DFT results

MgHfNi2 (Fm-3m) was studied in r2SCAN+rVV10, where its theoretical band gap equals 0.0 eV.

CaYSn2 (Amm2) was studied in BEEF-vdW, where its E_form equals -0.6 eV/atom.

Within DFT-PBEsol, Mg2PtZn (P63/mmc) is found to have a K0 of 91 GPa.

Within DFT-PBEsol, SnHgLi2SeTe3 (#8) (+2.4% [010] uniaxial strain) (remark: without LO-TO splitting) is found to have a highest-frequency Γ mode without LO–TO splitting of 371 1/cm.